Computed values

1. migration of W along a Σ3 [1-10](112) symmetric tilt grain boundary in fcc-Rh: DFT (r2SCAN) (remark: this method missed its lab check) energy of W in the substitutional position above its ground-state configuration there 0.00 eV, energy of substitutional W paired with an Rh-site vacancy, relative to the lowest-energy W state there 1.45 eV, E(W interstitial or interstitialcy) − E(most stable W state there) 2.76 eV
2. hydroxylated (101) face of α-cristobalite (SiO₂) bearing 4.9 Q³ silanols per nm², etch step (*CH2)Si(CH3)3 + H2O(g) → *CH3 + Si(CH3)3(OH)(g) (H2O breaking the last Si-C back bond), in-plane cell area of 1.63 nm²: r2SCAN+rVV10 (remark: this method missed its lab check on barriers) activation energy from the adsorbed state 2.06 eV, transition-state energy relative to the separated reactants 1.38 eV, ΔE‡_rev (adsorbed products → TS) 2.85 eV
3. N₂ on the (211) surface of iridium precovered with 9.1 NH species per nm², A = 1.09 nm²: RPBE//rev-vdW-DF2 (remark: the same calculation in rev-vdW-DF2 missed its lab check on clean surfaces; the layer rearranges into a higher form than its reference, and a lower one may exist) surface binding energy of the adsorbate, Eb (negative if bound) 0.20 eV, coverage-induced change in adsorption energy from the clean surface (positive if weaker) 0.82 eV
4. amorphous oxide with a metal composition of In:Ga:Zn = 1:3:2, In atom (bonded to 5 O and 1 H; to 5 O without the defect; 2.29 Å from the defect) at interstitial H (charge -1; as H on metal; nearest metals In at 1.8 Å, In at 2.3 Å, Ga at 2.4 Å, Ga at 2.7 Å and Ga at 3.1 Å): HSE06 on r2SCAN geometries (remark: such values missed their lab check, which had only other elements; a learned potential made the glass; usually not the lowest form at this charge; includes a lasting rearrangement of the glass) ¹¹⁵In NQCC (C_Q) 229 MHz
5. near-interface Si_Al in an a-Al₂O₃/a-SiO₂ stack, d = 1.0 Å from interface 2 into a-Al₂O₃, local coordination 4 × O: hybrid DFT (HSE06) (remark: one site in one model; a metastable level; the glass itself may hold the carrier; this method missed its lab check) vertical charge transition level above the VBM of amorphous Al₂O₃ (charge -1 → 0) 3.17 eV, reorganization energy in the final charge state, q = -1 → 0 1.94 eV, total mass-weighted displacement, 0/-1 3.0 amu^½ Å
6. cuprite (cuprous oxide), copper-site sodium next to copper-site zinc, ground-state configuration in each charge state: hybrid DFT (HSE06) (remark: the supercell may bias an open shell's anisotropy; not checked against measurements) lowest eigenvalue of the elastic dipole tensor in charge state 0 (positive for lattice expansion) 6.0 eV, middle principal value of the elastic dipole tensor Pij at q = 0 (positive = expands the crystal) 6.2 eV, maximum eigenvalue of the elastic dipole tensor Pij for q = 0 (positive = expansive) 7.5 eV
7. amorphous oxide with a metal composition of In:Ga:Zn = 1:3:6, O atom (bonded to 2 Ga and 1 Zn; 2.48 Å from the defect) at an O vacancy (charge 0; the missing O was bonded to 1 Ga and 3 Zn; nearest metals Ga at 1.4 Å, Zn at 1.7 Å, Zn at 1.8 Å, Zn at 2.5 Å and Zn at 3.5 Å): HSE06 on r2SCAN geometries (remark: such values missed their lab check; a learned potential made the glass) C_Q(¹⁷O) 5.13 MHz
8. β-Ga2O3 (C2/m) with Bi on 8.33% of the Ga sites (3.2×10²¹ cm⁻³), periodic array of neutral dopants, site beside 6 O, at the undoped r2SCAN lattice, no spin-orbit coupling: HSE06 on r2SCAN geometries (remark: not checked against measurements) calculated mean energy of the in-gap impurity band above the valence band maximum 1.61 eV, calculated E_min − E_VBM for the impurity band in the gap 1.18 eV, calculated upper edge of the dopant-induced band in the gap with respect to the valence-band maximum 1.74 eV, occupancy of the in-gap impurity band 100 %, projection of the in-gap impurity band onto the Bi atom 30 %, projection of the in-gap impurity band onto the atoms adjacent to Bi 59 %
9. amorphous oxide with a metal composition of In:Ga:Zn = 5:1:6, O atom (bonded to 2 In and 2 Zn at 1.97 to 2.19 Å), pristine, quenched model 6: r2SCAN with semicore states (remark: such values missed their lab check; a learned potential made the glass; the sign means little, as η is near 1) C_Q(¹⁷O) -2.50 MHz
10. amorphous oxide with a metal composition of In:Ga:Zn = 2:3:1, O atom (bonded to 1 In, 2 Ga and 1 Zn at 1.98 to 2.12 Å), pristine, quenched model 6: LAK on r2SCAN geometries (remark: such values missed their lab check; a learned potential made the glass) C_Q(¹⁷O) -1.30 MHz
11. clean AlSb(110) surface, reaction AsH3(g) → AsH2* + H* (dissociative adsorption; AsH2 goes to the Al atom and H to the Sb atom) at two bonded surface atoms (bare Al and bare Sb), surface supercell of 1.61 nm²: transition-state theory on RPBE//r2SCAN+rVV10 (remark: r2SCAN+rVV10 missed its lab check on barriers; a higher saddle may lie on the way) log₁₀ of the rate of crossing the barrier from the gas, per free site, in s⁻¹, at p = 1 Torr and T = 400 °C -2.3, log₁₀ of the rate of crossing the barrier from the gas, per free site, in s⁻¹, at p = 1 Torr and T = 550 °C -1.4, log₁₀ of the rate of crossing the barrier from the gas, per free site, in s⁻¹, at p = 1 Torr and T = 700 °C -0.6
12. vacancy-compensated 12.5 cation% Y-doped HfO₂ in the polar Pca21 structure (3.12% of O sites vacant, dopants grouped on neighbouring cation sites), uniform P → −P switching, polar ↔ spacer layer conversion, unstressed Hf₂₈Y₄O₆₂ cell: r2SCAN+rVV10 mean displacement of the anion sublattice relative to the cation sublattice 0.471 Å, effective charge per anion over the polarization reversal path -1.97 e